First-principles data

- diamond cubic elemental silicon, Cu interstitial adjacent to a C substitutional, N↑ − N↓ equivalent to 1 μB at q = 0 and 0 μB at q = -1, higher-lying local minimum at q = 0: HISS (remark: one charge is never the lowest (negative U); the pair isn't bound at some charges; one vibration describes it poorly; such barriers missed their lab check, and real ones can be far lower) classical barrier for electron capture at charge state 0 (configuration-coordinate diagram) 0.02 eV, Eb (Marcus), electron capture, q = 0 0.01 eV, Marcus barrier height for hole trapping at the defect with charge -1 0.21 eV
- gaseous Mo(CO)(CNMe), name: carbonyl(methyl isocyanide)molybdenum: CCSD(T)//ωB97X-D3(BJ) (remark: not checked against measurements) negative-ion vertical detachment energy 1.64 eV
- beta-carborundum, Au-on-C substitution: r2SCAN with HSE06 band edges (remark: spin-orbit coupling matters here, and is left out; less sure for a partly filled d or f shell) E(2+/+) - E_VBM 1.76 eV, E_CBM - E(2+/+) 0.47 eV
- a single Mo adatom on one layer of pseudomorphic Au on Ru(0001): RPBE (remark: the same calculation in r2SCAN+rVV10 missed its lab check on metal adatoms; the added element's arrangement is assumed) Eb of the adatom relative to the free atom (negative = bound) -1.778 eV
- hexagonal tungsten monocarbide (space group P-6m2), isolated 0.71 nm thick (0001) slab, 5-atomic-layer slab with two W-terminated surfaces: r²SCAN (remark: this method missed its lab check on elements' work functions) Φ 5.04 eV
- monoclinic indium gallium zinc oxide (space group P2/m), H interstitial adjacent to an In vacancy, Ga and Zn ordered in rows, charge -2, Cs symmetry, local vibrational mode: the highest of 3, mainly a stretch of O-H: PBEsol at r2SCAN's lattice mode frequency (harmonic) 3460 1/cm
- wurtzite AlN doped with 16.7% Lu on the cation sites, Al40Lu8N48 SQS (one configuration), (0001) film strained biaxially by -3%, homogeneous +P to -P or reverse switching through the layered hexagonal structure: r²SCAN (remark: not checked against measurements) polarization reversal barrier 612.8 meV per formula unit, total energy change on polarization reversal with the dopant configuration frozen 4.5 meV per formula unit, ferroelectric polarization Ps along c, half of the total reversal 2P_s 137.4 μC/cm²
- a single Ir adatom on Ir(111) with a quarter monolayer of Cl: GGA-PBEsol (remark: the same calculation in r2SCAN+rVV10 missed its lab check on metal adatoms; a lower site may have been missed; the adatom is metastable, as it's lower once it enters or rearranges the surface; the added element's arrangement is assumed) Eb of the adatom relative to the free atom (negative = bound) -6.946 eV
- isolated Pd atom on substrate-free 1T-PtSe2 single layer with a cross-layer Se vacancy pair on nearest-neighbour top and bottom sites: RPBE on r2SCAN+rVV10 geometries (remark: not checked against measurements; leaving the opening costs more) barrier to cross the sheet from its landing position 2.01 eV
- Mo native oxide, modeled as a-MoO3 with 4.1 OH/nm², MoCl5 adsorbed on a full inhibitor layer of 3-hexyne (bound by hexyne + H* → C6H11*; 2.7 per nm²), surface cell area 1.46 nm²: rev-vdW-DF2//r2SCAN+rVV10 (remark: not checked against measurements; one patch of a glass that a learned potential made) E_ads of the molecule (negative = bound) -0.64 eV
- β-Si3N4(0001) with 6.0 F and 6.0 NH per nm², surface F atom (bonded to Al of the adsorbate; accepting an H bond from N; 0.8 Å above the adsorbate-free surface's top heavy atom) beside reacted AlMe3 (split into C2H6AlF (with F from the slab, with no bond to the surface) and CH3 (on Si)), adsorbate coverage of 0.67 per nm²: r2SCAN ΔSCF on r2SCAN+rVV10 geometries (remark: its lab check passed, but had no case like this; other products may be lower) BE(F 1s) relative to E_vac of the surface prior to adsorption (single-line experimental calibration) 690.71 eV
- an interstitial O2 molecule in amorphous In-Ga-Zn oxide (In:Ga:Zn = 2:3:1), at a site beside a void where it rests at charge 0 as a triplet O2 molecule, with O bonded to no metal, and O bonded to no metal, Fermi level at the conduction band minimum, against O2 gas: HSE06 (relaxed in HSE06) (remark: a learned potential made the glass; not checked against measurements, and a related check on crystals missed; without dispersion; one site in one model) charged-state formation energy (q = 0) 0.14 eV, charged-state formation energy (q = -1) -0.25 eV, charged-state formation energy (q = -2) -0.66 eV